DFT results

compound & case & functional & remark & result \\
\hline
Si$_{0.5}$Ge$_{0.5}$(100)(2×1) with two H per dimer (one on each atom) & etch step (*Ge)(*GeH)(*Si)SiF + HF(g) + H2O(g) → (*Ge)(*GeH)SiF2 + *SiH + H2O(g) (HF breaking the Si-Si back bond, with H2O as the proton's relay), at the Si that starts bonded to F at 1.61, Si at 2.36, Ge at 2.40 and Ge at 2.46 Å, whose 2.36 Å bond breaks, 1.22 nm² cell & RPBE//r²SCAN+rVV10 & r2SCAN+rVV10 missed its lab check on barriers; one random arrangement of the alloy & activation energy from the adsorbed state 1.51 eV; transition-state energy relative to the separated reactants 1.18 eV; reverse barrier from the adsorbed products 1.56 eV \\
bare amorphous HfO2 & reaction Hf(NMe2)4 → Hf(NMe2)3* + NMe2* (dissociative adsorption), 1.19 nm² cell & RPBE//r²SCAN+rVV10 & r2SCAN+rVV10 missed its lab check on barriers; a higher saddle may lie on the way; one patch of a glass that a learned potential made; the saddle covers only a later part of the step; the saddle may be that of another motion & activation barrier (from the start of the path) 0.57 eV; transition-state energy relative to the separated reactants -0.22 eV; reverse barrier height 0.04 eV \\
amorphous SiO2 with 4.1 Si-CH3 per nm² & etch step (*O)3Si(CH3) + HF(g) + NH3(g) → (*O)3SiF + CH4(g) + NH3(g) (HF replacing CH3, with NH3 as the proton's relay), at the Si that starts bonded to O at 1.62, O at 1.64, O at 1.67 and C at 1.85 Å, whose 1.85 Å bond breaks, 1.45 nm² cell & HSE06-D3(BJ)//r²SCAN+rVV10 with a ωB97M-V cluster correction & r2SCAN+rVV10 missed its lab check on barriers; a lower path may exist; may include the release of crowding strain; one patch of a glass that a learned potential made; one site of one small amorphous model & activation energy from the adsorbed state 2.31 eV; transition-state energy relative to the separated reactants 1.29 eV; reverse barrier from the adsorbed products 3.37 eV \\
pristine W(110) & reaction MoCp2H2 → MoH(C5H5)2* + H* (MoCp2H2 = bis(cyclopentadienyl)dihydridomolybdenum), 1.13 nm² cell & optB88-vdW//r²SCAN+rVV10 & r2SCAN+rVV10 missed its lab check on barriers; the adsorbed molecule has a nearly broken bond & activation barrier from the adsorbed state 0.36 eV \\
Si(110) with a monolayer of H (one on each outermost Si atom) & etch step (*Si)(*SiH)2SiH + HCl(g) → (*Si)(*SiH)2SiCl + H2(g) (HCl replacing H), 1.25 nm² cell & RPBE//r²SCAN+rVV10 & r2SCAN+rVV10 missed its lab check on barriers & activation energy from the adsorbed state 1.49 eV; transition-state energy relative to the separated reactants 1.52 eV; reverse barrier from the adsorbed products 1.08 eV \\
amorphous Si3N4 with 4.3 NH2 and 4.3 NH per nm² & reaction N-H* + Mo(C6H6)2 → N-Mo(C6H6)(C6H6·H)*, 1.16 nm² cell & optB88-vdW//r²SCAN+rVV10 & r2SCAN+rVV10 missed its lab check on barriers; a lower path may exist; an approximate top, which may be no true saddle; its edge-sharing tetrahedra may be unusually reactive; one patch of a glass that a learned potential made; the slab has a lower form & activation barrier from the adsorbed state 1.77 eV \\
hydroxylated m-ZrO$_2$($\bar{1}$11) surface (4.5 bridging OH/nm²) & reaction RuCpEt(CO)2 → Ru(C5H5)Et(CO)* + CO (RuCpEt(CO)2 = dicarbonyl(cyclopentadienyl)(ethyl)ruthenium), 1.33 nm² cell & r²SCAN+rVV10 & this method missed its lab check on barriers & activation barrier from the adsorbed state 1.98 eV; transition-state energy relative to the separated reactants 1.02 eV \\
clean GaP(001)-2×4 with mixed dimers & reaction SiH4(g) → SiH3* + H* (dissociative adsorption; SiH3 goes to the P atom and H to the Ga atom) at the two atoms of one dimer (bare Ga and bare P), 2.36 nm² cell & HSE06-D3(BJ)//r²SCAN+rVV10 & r2SCAN+rVV10 missed its lab check on barriers & activation energy from the adsorbed state 0.58 eV; transition-state energy relative to the separated reactants 0.28 eV; reverse reaction barrier 1.31 eV; energetic span of the reaction path (largest rise from any state to a later one) 0.58 eV \\
pristine Cu(111) & reaction FC6H4NH2 → C6H5FN* + H* (by C-H scission), 0.88 nm² cell & optB88-vdW//r²SCAN+rVV10 & r2SCAN+rVV10 missed its lab check on barriers & activation barrier from the adsorbed state 1.61 eV; transition-state energy relative to the separated reactants 0.62 eV \\
fluorinated α-Al$_2$O$_3$ (0001) surface with an F coverage of 10.2 nm⁻² & ligand transfer F* + SiHCl(CH3)2 → Cl* + SiHF(CH3)2, which hands Cl to a top Al atom (originally bonded to 2 O and 2 F), 1.37 nm² cell & rev-vdW-DF2//r²SCAN+rVV10 & r2SCAN+rVV10 missed its lab check on barriers; the starting site has a lower form & activation energy from the adsorbed state 0.46 eV; transition-state energy relative to the separated reactants -0.17 eV; reverse barrier from the adsorbed products 0.49 eV; overall barrier including desorption (largest rise from any state to a later one) 0.50 eV \\
otherwise H-terminated 4H-SiC(000$\bar{1}$) & reaction SiHCl(g) → SiHCl* (addition to dangling bonds; the Si atom bridges the two sites) at two neighbouring top atoms (bare C and bare C), 0.98 nm² cell & HSE06-D3(BJ)//r²SCAN+rVV10 & r2SCAN+rVV10 missed its lab check on barriers; a spin crossing wasn't calculated; the saddle may be that of another motion & activation energy from the adsorbed state 0.04 eV; transition-state energy relative to the separated reactants -3.32 eV; reverse reaction barrier 1.84 eV \\
bare TiN(100) & reaction [C5H7O2]* + Ru(chd)(CO)3 → [C5H7O2]Ru(chd)(CO)2* + CO (Ru(chd)(CO)3 = tricarbonyl(1,3-cyclohexadiene)ruthenium) at a full inhibitor layer of acetylacetone (enol) (bound by Hacac → C5H7O2* + ½ H2; 3.4 per nm²), 1.78 nm² cell & r²SCAN+rVV10 & not checked against measurements; a structure isn't fully relaxed; from a constrained structure, not a true saddle; its electronic state is in doubt & activation barrier from the adsorbed state 5.63 eV \\
H/GaN(0001), with the reaction site excluded from the H coverage & reaction H2(g) + C2H5* → H* + C2H6(g) (exchange with a surface group; the molecule's H atom bonds to the surface group's C atom, and the rest of the molecule stays on the surface) at a surface Ga atom, H on three top atoms in four, a neighbouring Ga bears H, 1.05 nm² cell & r²SCAN+rVV10 & not checked against measurements & activation energy from the adsorbed state 1.01 eV; transition-state energy relative to the separated reactants 0.77 eV; reverse barrier from the adsorbed products 1.30 eV; overall energy barrier including desorption (largest rise from any state to a later one) 1.01 eV \\
bare amorphous InGaZnO4 & etch step (*F)2(*O)2(*OH)GaF → the surface without it + GaF3(g) (GaF3 leaving; once the site has reacted with 3 HF), 1.16 nm² cell & ωB97M-V//r²SCAN+rVV10 & not checked against measurements; one patch of a glass that a learned potential made; other bonds change too; the products lie above the transition state; the saddle covers only part of the step; the saddle may be that of another motion & activation energy 1.54 eV; overall barrier including desorption (largest rise from any state to a later one) 3.68 eV \\
clean Ge(001)-(2×1) surface & reaction Ge2H6(g) → GeH3* + GeH3* (dissociative adsorption; the two halves go to facing atoms of two dimer rows) at whichever two nearby dimer atoms give the lowest path (bare Ge and bare Ge), 2.56 nm² cell & HSE06-D3(BJ)//r²SCAN+rVV10 & r2SCAN+rVV10 missed its lab check on barriers & activation energy from the adsorbed state 0.56 eV; transition-state energy relative to the separated reactants -0.23 eV; reverse reaction barrier 1.45 eV; energetic span of the reaction path (largest rise from any state to a later one) 0.56 eV \\
clean rutile SnO$_2$(110) surface & etch step CH3Cl(g) → CH3 (on 1 O) + Cl (on 1 Sn) (CH3Cl breaking its C-Cl bond), 1.29 nm² cell & HSE06-D3(BJ)//r²SCAN+rVV10 & not checked against measurements; sensitive to the slab's thickness & activation energy from the adsorbed state 1.31 eV; transition-state energy relative to the separated reactants 0.33 eV; activation energy of the reverse reaction 2.56 eV \\
Cu$_2$O(100) with 5.6 bridging OH/nm² (model of native copper oxide) & reaction [C6H6N]* + MoCl5 → Cl* + [C6H6N]MoCl4 at a full inhibitor layer of aniline (bound by aniline + OH* → C6H6N* + H2O; 4.2 per nm²), less one molecule per cell,, 1.43 nm² cell & HSE06-D3(BJ)//r²SCAN+rVV10 & not checked against measurements; a structure isn't fully relaxed; from a constrained structure, not a true saddle; its electronic state is in doubt; the adsorbed precursor is ionized, so this holds only at about one per cell & activation barrier from the adsorbed state 1.91 eV \\